Calculated properties

gaseous FeCp(NH2)⁻ (quartet, anion of: amido(cyclopentadienyl)iron) was studied in ωB97X-D3(BJ), where its shortest Fe–C bond length (central atom to ligand) equals 2.263 Å, its longest center-to-ligand Fe–C distance equals 2.516 Å, its Fe-N internuclear distance equals 1.930 Å and its Cp–Fe–N bond angle equals 177 °.

gaseous FeCpCl⁺ (quartet, cation of: chloro(cyclopentadienyl)iron) was studied in ωB97X-D3(BJ) (remark: a ground state's spin is unsure), where its shortest Fe–C bond length (central atom to ligand) equals 2.207 Å, its longest center-to-ligand Fe–C distance equals 2.299 Å, its Fe-Cl internuclear distance equals 2.080 Å and its Cl–Fe–Cp(centroid) equals 178 °.